Calculated properties

According to r2SCAN+rVV10, GeNBr (space group Pca21) has a net magnetic moment μ of 0.00 μB per atom.
At the HSE06+D3 level, rhombohedral As4O6 (space group R3c) shows a net magnetic moment μ of 0.00 μB per atom.
According to r2SCAN+rVV10, tetragonal KTcF6 (space group P42/mcm) (remark: the magnetic order is undecided) has a net magnetic moment μ of 0.00 μB per atom.
At the r2SCAN level, orthorhombic SrCaPd (space group Pnma) shows a net magnetic moment μ of 0.00 μB per atom.
According to r2SCAN, wolframite-type GaNbO4 has a net magnetic moment μ of 0.00 μB per atom.
At the r2SCAN+rVV10 level, FrPbI3 (space group Cmcm) shows a net magnetic moment μ of 0.00 μB per atom.
At the r2SCAN level, hexagonal LuTa2VB8 (space group P6/mmm) shows a net magnetic moment μ of 0.00 μB per atom.
According to r2SCAN, tetragonal FrRaBiThO6 (space group P4/nmm) has a net magnetic moment μ of 0.00 μB per atom.
According to r2SCAN, tetragonal TlTbTe4 (space group P4/nbm) (remark: 4f moments left out) has a net magnetic moment μ of 0.00 μB per atom.
At the r2SCAN+U level, triclinic Bi4CuCoO8 (space group P-1) (remark: the magnetic order is undecided) shows a net magnetic moment μ of 0.00 μB per atom.
At the PBE level, NaI (space group F-43m) shows a net magnetic moment μ of 0.00 μB per atom.
According to r2SCAN+U, scheelite-type BaMoO4 (space group I41/a) has a net magnetic moment μ of 0.00 μB per atom.
At the r2SCAN+U level, orthorhombic NaMgFeF6 (space group Imma) shows a net magnetic moment μ of 0.00 μB per atom.
According to r2SCAN+rVV10, FrCaI3 (space group P63/mmc) has a net magnetic moment μ of 0.00 μB per atom.
According to PBE, trigonal Cr3Fe5Ge3 (space group P3m1) has a net magnetic moment μ of 0.11 μB per atom.
At the PBE level, NaBe4As3 (space group P4/mmm) shows a net magnetic moment μ of 0.00 μB per atom.